Computed values

PBEsol predicts that the scandium lead niobium oxide ScPb2NbO6 (Pmm2, #25) (-3% biaxial strain parallel to (010), zero out-of-plane strain) (remark: doubtful) has a mean electron effective mass of 0.76 m_e.